Simulation summary

* Sn2Pb3S3Se2 in I4mm, no. 107: DFT-HSE06 formation enthalpy -0.5 eV/atom
* PdAsO4 in I41md, (110) surface, 6.9 Å film: HSEsol workfunction 7.9 eV